DFT results

orthorhombic GaMgSc₃ (No. 63) / DFT (r2SCAN) / plasma frequency 2.17 eV / rms Fermi velocity 2.31 ×10⁵ m/s / resistivity times mean free path 26.2 ×10⁻¹⁶ Ω m² / lowest plasma frequency 1.91 eV / highest plasma frequency 2.43 eV / resistivity times mean free path along best axis 21.2 ×10⁻¹⁶ Ω m²
monoclinic As₂CrCsO₈ (No. 12) / r2SCAN+U / calculated band gap 0.30 eV